(110) CsBeCl3 surface (C2/m, No. 12), 14.0-Å-thick slab by hybrid DFT (HSE06) → surface energy 0.1 J/m²
Fr3IrF6 (Fm-3m, No. 225) by hybrid DFT (HSE06) → computed widest gap near the Fermi level 3.994 eV, computed gap between filled and empty levels 3.994 eV
(110) Nb5VW4 surface (P4/mmm, No. 123), 9.0-Å-thick slab by DFT (r2SCAN) → computed band gap 0.0 eV
Sc4Au2CuGa (R-3m, No. 166), Sn(Ga), substitution level 1/4 by r2SCAN+D3(BJ)-ATM+SOC → density of states within about 0.4 eV of the Fermi level 0.681 states/eV per atom